DFT results

- clean TiN(100), reaction [C6H6N]* + Ru(EtCp)(NC4H4) → EtCp* + [C6H6N]Ru(NC4H4) (Ru(EtCp)(NC4H4) = (ethylcyclopentadienyl)(pyrrolyl)ruthenium) at a full inhibitor layer of aniline (bound by aniline → C6H6N* + ½ H2; 4.5 per nm²), surface cell area 1.78 nm², p = 10 Pa: transition-state theory on r2SCAN+rVV10 (remark: not checked against measurements; from a constrained structure, not a true saddle; its electronic state is in doubt; the final products' energy is unknown; with estimated vibrations) log10 of the net rate per site in s⁻¹, ignoring competing reactions (150 °C) -70.9, log10 of the net rate per site in s⁻¹, ignoring competing reactions (250 °C) -57.5, log10 of the net rate per site in s⁻¹, ignoring competing reactions (350 °C) -48.4